Computed values

Task: estimate the ωB97M-V/SMD//B3LYP-D4 result for Si–C bond cleavage by aqueous HF₂⁻ in the low-k organosilicate cluster model SiF₃-CH₃ (microsolvated by 4 extra waters, 1 mol/L etchant, associative route) (remark: this method missed its lab check).
Answer: Gibbs free energy of the reactant complex relative to the separated reactants at 25 °C 28.3 kJ mol⁻¹, Gibbs energy of activation Δ‡G for TS1 measured from the isolated reactants (formation of the Si-F bond, 25 °C) 32.5 kJ mol⁻¹, Gibbs free energy of the first intermediate (adduct) relative to the separated reactants at 25 °C 1.9 kJ mol⁻¹, ΔG(TS2, Si–F formation + H transfer) vs. separated reactants at 25 °C 27.5 kJ mol⁻¹, relative free energy at 25 °C of the adduct formed as the second intermediate, with the sum of the isolated reactants set to zero 24.1 kJ mol⁻¹ and Gibbs energy of the third transition state relative to the separated reactants (Si-C breaks and 3 H transfers, 25 °C) 107.6 kJ/mol